* (3 NH2 + 1 NH3) per 4 top Al atoms on AlN(0001), (2,4-dimethylpentadienyl)(ethylcyclopentadienyl)ruthenium adsorbed, 1.00 nm² cell, gas at 10 Pa: transition-state theory on ωB97M-V//r2SCAN+rVV10 (remark: not checked against measurements; crowded by its periodic images; the polar slab has an unscreened field) log10 of the equilibrium site occupancy (fraction of sites) by the intact molecule at 250 °C, neglecting reactions -5.7